- Si(100)-(2×1) with two Br atoms per dimer, one at each end, surface Si atom (bonded to 3 Si, and to C of the adsorbate; 2.0 Å below the adsorbate-free surface's top heavy atom) beside reacted GaMe3 (split into C2H6BrGa (with Br from the slab, with no bond to the surface) and CH3 (on Si)), coverage 0.85 per nm²: r2SCAN+rVV10 (remark: other products may be lower) shortest Si–Si bond length 2.36 Å, longest Si–Si bond length 2.41 Å, Si(surface)-C(adsorbate) bond distance 1.88 Å